First-principles data

At the DFT-r2SCAN level, Ti15TeO32 (space group Cm) shows a net magnetization of 0.00 μB per atom.
According to DFT-r2SCAN, the (100) surface of RuSbAs (space group No. 14) has a r2SCAN energy change on adsorption of H2 without dissociation of -0.68 eV.
At the DFT-r2SCAN level, nickel ferrite (space group No. 122) (remark: the magnetic order is undecided) shows a maximum local magnetic moment of 3.80 Bohr magnetons, a μ0M of 0.33 T and an energy of the lowest non-ferromagnetic order relative to the ferromagnetic state of -300 meV per magnetic atom. When NiFe2O4 (Fd-3m) is measured, the ordered moment is 4.73 μB (for Fe, octahedral site, neutron diffraction). When NiFe2O4 (trevorite, Fd-3m) is measured, the saturation magnetisation is 0.339 T.
According to DFT-HSE06, RbKAl2Ta2O6F6 (space group No. 44) has a calculated VBM–CBM gap of 5.93 eV.